Calculated properties

Task: estimate the r²SCAN result for Li₅SbS in R3m.
Answer: volume 17 Å³ per atom

Q: What does GGA-PBE give for bismuth selenochloride in Pnma?
A: The volume is 32 Å³ per atom.